At the DFT-r2SCAN level, Y3Ge2Si [Cmcm] shows a net spin moment of 0.00 Bohr magnetons per atom.

At the DFT-r2SCAN level, Ca4Ru6O19 [I23] shows a cell volume per atom of 12.9 Å3/atom.